DFT results

Task: estimate the r²SCAN+rVV10 result for the reaction O-H* + Mo(NMe2)4 → O-Mo(NMe2)3* + HNMe2 (Mo(NMe2)4 = tetrakis(dimethylamido)molybdenum) on OH-terminated amorphous HfO2 (6.7 OH nm⁻²) (cell footprint 1.19 nm²) (remark: not checked against measurements; one patch of a glass that a learned potential made; the path was followed in a higher electronic state).
Answer: reaction energy with the products still adsorbed, referenced to the separated reactants -2.31 eV and E_des of the gaseous product 0.90 eV

Q: What does transition-state theory on rev-vdW-DF2//r²SCAN+rVV10 give for the reaction [C5H4N]* + MoCl5 → Cl* + [C5H4N]MoCl4* at a full inhibitor layer of pyridine (bound by pyridine → C5H4N* + ½ H2; 4.2 per nm²) on bare Pt(111) (1.67 nm² cell, gas at 10 Pa) (remark: not checked against measurements; each molecule is taken to wait as the bound ion; from a constrained structure, not a true saddle; the adsorbed precursor is ionized, so this holds only at about one per cell; the product can fall back, so it assumes a further step that takes 1 s; with estimated vibrations)?
A: The log10 of the net rate per site in s⁻¹ at 250 °C, ignoring competing reactions is -17.1, the log10 of the net rate per site in s⁻¹ at 400 °C, ignoring competing reactions is -13.7 and the log10 of the net rate per site in s⁻¹ at 550 °C, ignoring competing reactions is -13.4.

Q: What does transition-state theory on optB88-vdW//r²SCAN+rVV10 give for TiI4 adsorbed on a full inhibitor layer of (dimethylamino)trimethylsilane (bound by SiMe3(NMe2) + H* → SiC3H9* + C2H7N; 2.8 per nm²) on amorphous SiO2 with 4.1 OH per nm² (1.45 nm² cell) (remark: not checked against measurements; one patch of a glass that a learned potential made; the slab has a lower form; with estimated vibrations)?
A: The log10 of the rate constant for non-dissociative desorption in s⁻¹ at 250 °C is 12.6.

Task: estimate the optB88-vdW//r²SCAN+rVV10 result for the reaction Mo(PhEt)2 → Mo(PhEt)* + PhEt (Mo(PhEt)2 = bis(ethylbenzene)molybdenum) on NH2/NH3-terminated AlN(0001), with NH2 on 3/4 and NH3 on 1/4 of the topmost Al atoms (cell footprint 1.00 nm²) (remark: r2SCAN+rVV10 missed its lab check on barriers; a higher saddle may lie on the way; a lower path may exist; an unconfirmed saddle; the polar slab has an unscreened field).
Answer: activation barrier from the adsorbed state 1.96 eV

Q: What does transition-state theory on ωB97M-V//r²SCAN+rVV10 (no better than guessing on published processes) give for the initial uptake of bis(acetylacetonato)dicarbonylruthenium with no inhibitor on Si(100)-(2×1), with one H on each dimer atom versus amorphous SiO2 with 4.1 OH per nm² (precursor at 10 Pa) (remark: r2SCAN+rVV10 missed its lab check on sticking probabilities; first steps on ideal surfaces, not a film's selectivity; one patch of a glass that a learned potential made; the slab has a lower form; this approach missed its lab check on selectivity; uptake on H-terminated Si may be too low; uptake on SiO2 is rough)?
A: The log10 of the uptake rate on hydrogen-terminated silicon relative to SiO2 at 250 °C is -3.2 and the log10 of the uptake rate on hydrogen-terminated silicon relative to SiO2 at 350 °C is -2.9.

Task: estimate the transition-state theory on r²SCAN+rVV10 result for bis(cyclopentadienyl)dihydridomolybdenum adsorbed on a full inhibitor layer of butanethiol (bound by BuSH → C4H9S* + ½ H2; 6.1 per nm²), less one molecule per cell, on bare W(110) (1.48 nm² cell) (remark: not checked against measurements; the reference layer relaxed to a lower form; with estimated vibrations).
Answer: Arrhenius activation energy Ea,des for desorption of the intact molecule, T = 250 °C 0.46 eV, log10(ν_des / s⁻¹) for desorption of the intact molecule at 250 °C 17.0, log10 of the rate constant for non-dissociative desorption in s⁻¹ at 150 °C 11.6 and log10 of the rate constant for non-dissociative desorption in s⁻¹ at 250 °C 12.6

Q: What does transition-state theory on rev-vdW-DF2//r²SCAN+rVV10 give for the reaction Mo(CO)3(cht·H)* + H2 → Mo(CO)2(cht·H)(H2)* + CO on amorphous TiO2 with 4.1 OH per nm², carrying the product of O-H* + Mo(cht)(CO)3 → O-Mo(CO)3(cht·H)* (1.46 nm² cell, gas at 10 Pa) (remark: not checked against measurements; a lower path may exist; one patch of a glass that a learned potential made; the ligand could probably leave far faster unaided)?
A: The Arrhenius activation energy for reaction from the adsorbed state (250 °C) is 0.95 eV, the log10[k(250 °C)/s⁻¹] for the adsorbed precursor state reacting is 8.1 and the log10 of the reaction probability per impingement at T = 250 °C is -10.0.

Q: What does ωB97M-V//r²SCAN+rVV10 give for the reaction C6H15OSi* + H2 → C6H16OSi + H* at a full inhibitor layer of butyl(dimethylamino)dimethylsilane (bound by SiMe2(nBu)(NMe2) + H* → SiC6H15* + C2H7N; 2.7 per nm²) on OH-terminated amorphous Al2O3 (7.2 OH nm⁻²) (cell footprint 1.11 nm²) (remark: r2SCAN+rVV10 missed its lab check on layers' densities and losses; one patch of a glass that a learned potential made; the slab has a lower form)?
A: The activation barrier from the adsorbed state is 1.99 eV, the ΔETS (vs. separated reactants) is 1.85 eV, the reaction energy with the products still adsorbed, referenced to the separated reactants is 1.76 eV, the overall reaction energy, separated reactants to separated products is 2.32 eV and the E_des of the gaseous product is 0.56 eV.